Calculated properties

When TiSe2 (0001) on a tetragonal PbTiO3 (210) substrate is calculated with r²SCAN+rVV10, the shortest interfacial contact distance is 2.91 Å.
We ran dielectric-dependent PBE0 on amorphous Ta0.9Sn0.1O2.45 on GaN (remark: a learned potential made the glass) and found that its computed energy gap of the insulator is 5.657 eV.
We ran r²SCAN+rVV10 on CoSi (100) on a TaMoN (001) substrate and found that its work of separation (WoS) is 2.61 J/m2, its shortest interfacial contact distance is 1.96 Å and its work function difference (film minus the substrate) is 1.87 eV.
We ran r²SCAN with HSE06 band edges on α-Ga2O3 (11-20) with a VIr overlayer (remark: this method failed its lab check) and found that its electron barrier height is 0.88 eV and its hole barrier height is 3.75 eV.
When LaGa2 (10-12) on a monoclinic Ga2O3 (100) substrate is calculated with r²SCAN+rVV10 with HSE06 band edges (remark: this method failed a lab check: a barrier's change between two metals on one substrate), the electron barrier height is 0.06 eV and the hole barrier height is 4.11 eV.
We ran r²SCAN with HSE06 band edges on PtGe on Ge(111) and found that its electron barrier height is 0.65 eV and its hole barrier height is 0.00 eV.
When Sr0.6Hf0.4O1.4 on top of SiGe is calculated with r²SCAN (remark: a learned potential made the glass; this method failed its lab check), the mass density of the insulator is 6.041 g/cm³ and the optical dielectric constant of the insulator is 3.359.
When LaBr3 (10-10) on an AlP (111)A substrate is calculated with r²SCAN+rVV10, the work of separation (WoS) is 0.48 J/m2, the shortest interfacial contact distance is 2.48 Å and the interface dipole (ID) is -0.41 eV.